| crystal | case | functional | result |
|---|---|---|---|
| zinc-blende SiC | C self-interstitial (C(i)), 3C polytype, charge state 0, S = 1, approximately D2d symmetry | HSE06 hybrid DFT | sum of C atomic spin populations 1.67 electrons; sum of Si atomic spin populations 0.33 electrons |
| sinoite (Si2N2O) | defect pair of a C atom occupying a N lattice site and a vacant O site (CN–VO), charge state 0, total spin 1/2, approximate point group C1 | DD-PBE0 on HSE06 geometries | sum of C atomic spin populations 0.79 electrons; sum of N atomic spin populations 0.10 electrons; sum of O atomic spin populations 0.03 electrons; sum of Si atomic spin populations 0.07 electrons |